Computed values

Within r2SCAN, LiAlSnO₄ in #74 is found to have a density of 4.98 g/cm³ and a cohesive energy of 5.22 eV/atom.
Within r2SCAN, inverse Heusler Fe₂CoGe is found to have a density of 8.78 g/cm³, an energy above competing phases of 48 meV/atom, a cohesive energy of 4.57 eV/atom and a states at Fermi level of 0.68 per eV per atom.
LaIr in #225 was studied in PBE, where its density equals 10.59 g/cm³, its energy above competing phases equals 236 meV/atom, its cohesive energy equals 6.23 eV/atom and its states at Fermi level equals 0.12 per eV per atom.
CsRbPtGe in Ama2 was studied in r2SCAN+rVV10, where its density equals 5.82 g/cm³ and its cohesive energy equals 3.18 eV/atom.